Computed values

Crystal, Functional, Remark, "Bond strength (BDE, 0 K) [eV]"
bond scission in a free IrF2(OH) molecule to form IrF2 and OH, CCSD(T)//ωB97X-D3(BJ), not checked against measurements, 2.61